First-principles data

| Compound | Symmetry | Method | net magnetization [μB/atom] |
|---|---|---|---|
| ZrTaCN | P4/mmm | DFT (r2SCAN) | 0.00 |